DFT results

tetragonal Mg4ScZn5 (P4/mmm), (110)-oriented surface, 9.2 Å film
functional: LDA
remark: doubtful: the cells may differ in a second way, such as a distortion that only some of them made, so their differences needn't come from the stated change
work function Φ: 3.9 eV

monoclinic GaLa4Sb (C2/c), (100)-oriented surface, 12.3 Å film
functional: rev-vdW-DF2
work function Φ: 3.0 eV

Zr3PtNi2Zn3 (P-62m), (10-10) surface, 18.0 Å film
functional: LDA
work function Φ: 4.0 eV

D03 Fe3Ge, (110)-oriented surface, 8.0 Å film
functional: BEEF-vdW
work function Φ: 4.8 eV

rhombohedral cobalt(IV) oxide (R-3m), 2D slab, 1 layer
functional: PBEsol+SOC
work function Φ: 7.6 eV

tetragonal RhSi2Ti2 (P4/mbm), (100)-oriented surface, 6.1 Å film
functional: PBEsol
work function Φ: 4.2 eV

tetragonal AgPd2Sc2 (P4/mbm), (100)-oriented surface, 3.7 Å film
functional: PBEsol
work function Φ: 3.9 eV

cubic Cu2OTi3 (P4132), (001)-oriented surface, 6.6 Å film
functional: BEEF-vdW
work function Φ: 4.0 eV

NbO8TiW2, (010)-oriented slab, about 10 Å thick (on the ordered crystal's own axes), with S for the outermost O
functional: HSE06
work function Φ: 4.6 eV

trigonal AlC2Ta2Zr3 (P3m1), (11-20)-oriented surface, 4.7 Å film
functional: LDA
work function Φ: 3.4 eV

tetragonal Ga4La9 (I4/m), (101)-oriented surface, 4.7 Å film
functional: HSE06
work function Φ: 2.7 eV

monoclinic CoIr8Rh2 (C2/m), (001)-oriented surface, 11.6 Å film
functional: HISS
remark: doubtful
work function Φ: 4.9 eV

Hf2Se6Ta, 2D slab
functional: HSE06
work function Φ: 4.9 eV

tetragonal CrMo4Ta3 (P4/mmm), (110)-oriented surface, 6.7 Å film
functional: HSE06
work function Φ: 4.7 eV

orthorhombic In3Ir (Pnma), (110)-oriented surface, 11.1 Å film
functional: HSE06
work function Φ: 4.2 eV

rhombohedral TaTe8Zr3 (R-3m), 2D slab, 1 layer
functional: r2SCAN+D3(BJ)
remark: doubtful
work function Φ: 4.7 eV